Ga2Zn3Ag3 (space group P-6m2, no. 187)
functional: MACE-MPA-0 (machine-learned potential)
arithmetic mean of the Voigt and Reuss shear moduli: 18.04 GPa
E_Hill: 49.71 GPa
single-crystal elastic constant C11: 84.60 GPa
single-crystal elastic constant C12: 51.51 GPa
single-crystal elastic constant C13: 61.06 GPa
single-crystal elastic constant C33: 104.6 GPa

LiRbS (space group P6_3/mmc, no. 194), constrained to the KLiS lattice
functional: PBEsol
single-crystal elastic constant C33: 55.20 GPa
single-crystal elastic constant C44: 28.69 GPa
ν_VRH: 0.262
longitudinal sound velocity vl (polycrystalline): 4.886 km/s
transverse elastic wave velocity in the polycrystal: 2.774 km/s
elastic Debye temperature θD: 326.5 K

PtAg3 (space group Pm-3m)
functional: EAM (force field)
V/N: 15.9 A^3/atom

NiMo (space group P4/mmm, no. 123), -0.8% (001) biaxial strain
functional: PBEsol
density of electronic states g(E) within roughly 0.2 eV on either side of the Fermi level: 1.051 states/eV per atom
Fermi velocity averaged over the Fermi surface: 4.024 10⁵ m/s
strain energy per atom: 1.773 meV atom⁻¹
average in-plane stress (tensile positive): -2.123 GPa

SiGe3 (space group P-4m2)
functional: PBEsol
V/N: 22.2 A^3/atom

NbZrSr2O6 (space group Pmm2, no. 25)
functional: vdW-DF-C09
density of electronic states g(E) within roughly 0.2 eV on either side of the Fermi level: 0.209 states/eV per atom

Ga2Sc3N5 (space group I4/mmm, no. 139), +2.4% (001) biaxial strain
functional: PBE
lattice parameter a: 3.216 Å
c: 21.73 Å
density: 5.087 g/cm³
average nearest-neighbor distance: 2.140 Å
shortest Sc nearest-neighbour distance: 2.133 Å
d_max from Sc to its first coordination shell: 2.274 Å

W4Se7Te (space group Cm, no. 8)
functional: LDA
hole effective mass (harmonic mean over directions): 0.918 m₀